Calculated properties

- TaNiPtZn (F-43m): DFT (r2SCAN) NN Ni–Zn separation 2.65 angstrom, NN Ta–Ni separation 2.65 angstrom, NN Ta–Pt separation 2.65 angstrom
- Fe15O16 (C2/m): r²SCAN+U NN Fe–O separation 1.88 angstrom
- Ti4CuInC2 (P-6m2): DFT (r2SCAN) NN Ti–C separation 2.10 angstrom, NN Ti–Cu separation 2.73 angstrom, NN Ti–In separation 3.02 angstrom
- NaAg2Br3 (I4/mmm): r²SCAN+rVV10 NN Ag–Br separation 2.86 angstrom, NN Na–Br separation 2.89 angstrom
- PaPd6Tl (P4/mmm): DFT (r2SCAN) NN Pa–Pd separation 2.84 angstrom, shortest Pd–Pd distance 2.84 angstrom, NN Pd–Tl separation 2.90 angstrom
- PdAgAu6 (Amm2): DFT (r2SCAN) shortest Au–Au distance 2.84 angstrom, NN Ag–Au separation 2.87 angstrom, NN Pd–Au separation 2.87 angstrom
- Na2SnGeCl6 (R3): r²SCAN+rVV10 NN Ge–Cl separation 2.40 angstrom, NN Sn–Cl separation 2.59 angstrom, NN Na–Cl separation 2.70 angstrom
- PuIr4B4 (P4_2/n): DFT (r2SCAN) shortest B–B distance 1.86 angstrom, NN Ir–B separation 2.09 angstrom, NN Pu–B separation 2.88 angstrom
- C9H7ClF3NO4S (P-1): r²SCAN+rVV10 NN C–Cl separation 1.74 angstrom
- Hf2ZrNb (P4/mmm): DFT (r2SCAN) NN Hf–Nb separation 2.92 angstrom, NN Hf–Zr separation 3.15 angstrom
- Ti2ZnGe3 (Amm2): DFT (r2SCAN) NN Zn–Ge separation 2.60 angstrom, NN Ti–Ge separation 2.62 angstrom
- ErCoC (P4_2/mmc): DFT (r2SCAN) NN Co–C separation 1.81 angstrom, NN Er–C separation 2.48 angstrom
- FePt4 (I4/m): DFT (r2SCAN) shortest Pt–Pt distance 2.72 angstrom, NN Fe–Pt separation 2.73 angstrom
- KIn2PuBr6 (R3): r²SCAN+U NN Pu–Br separation 2.88 angstrom, NN K–Br separation 3.21 angstrom, NN In–Br separation 3.23 angstrom
- Ni13Rh2 (P-1): DFT (r2SCAN) shortest Ni–Ni distance 2.43 angstrom, NN Ni–Rh separation 2.49 angstrom
- BaAuNpO6 (C2): DFT (r2SCAN) NN Np–O separation 1.88 angstrom, NN Au–O separation 1.98 angstrom, NN Ba–O separation 2.64 angstrom
- Y4IrAg3 (P4/mmm): DFT (r2SCAN) NN Y–Ir separation 2.99 angstrom, NN Y–Ag separation 3.11 angstrom
- La2Rh3CuSn4 (P-4m2): DFT (r2SCAN) NN Rh–Sn separation 2.58 angstrom, NN Cu–Sn separation 2.64 angstrom, NN La–Rh separation 3.41 angstrom
- MnPdBr6 (C2/m): r²SCAN+U+rVV10 NN Pd–Br separation 2.49 angstrom, NN Mn–Br separation 2.63 angstrom
- Ca3CoN3 (Cmcm): DFT (r2SCAN) NN Co–N separation 1.77 angstrom, NN Ca–N separation 2.30 angstrom
- Cs3ReCl2F6 (C2/m): DFT (r2SCAN) NN Re–F separation 1.88 angstrom, NN Cs–F separation 3.28 angstrom, NN Cs–Cl separation 3.41 angstrom
- Zr2Pd2Au (Cmcm): DFT (r2SCAN) NN Zr–Pd separation 2.76 angstrom, NN Zr–Au separation 2.89 angstrom
- Ti3Co2Al (P4/mmm): DFT (r2SCAN) NN Ti–Co separation 2.58 angstrom, NN Ti–Al separation 2.77 angstrom
- Rh2SnGe (P2_1/c): DFT (r2SCAN) NN Rh–Ge separation 2.45 angstrom, NN Rh–Sn separation 2.68 angstrom